Simulation summary

Compound  Case  Functional  Remark  log10(net TOF / s⁻¹) at 150 °C, without competing reactions  log10(net TOF / s⁻¹) at 250 °C, without competing reactions  log10(net TOF / s⁻¹) at 350 °C, without competing reactions  log10(net TOF / s⁻¹) at 450 °C, without competing reactions
methylated amorphous SiO₂ as a model for SiOCH, with 2.8 Si–CH₃ nm⁻² and 1.4 OH nm⁻²  reaction benzotriazole → C6H4N3* + H* (by N-H scission, opening one of the surface's Si-O bonds), surface cell area 1.45 nm², p = 10 Pa  transition-state theory on r2SCAN+rVV10  this method missed its lab check on sticking probabilities; one patch of a glass that a learned potential made; the product can fall back, so it assumes a further step that takes 1 s; the slab may have a lower form; with estimated vibrations  -24.7  -22.8  -21.6  -20.7